With PBEsol on r2SCAN+rVV10 geometries, we obtain for a shorted capacitor of polar (Pca21) Hf0.5Zr0.5O2 (001) between Ti-ended TiN(111) electrodes (10 cation planes thick, ordered alloy, rock-salt TiN strained to fit the film, abrupt single-domain model, polarization counted from cubic fluorite) (remark: not checked against measurements; the film became distorted at an interface) an out-of-plane E-field in the film (negative if depolarizing) of -1.4 MV/cm.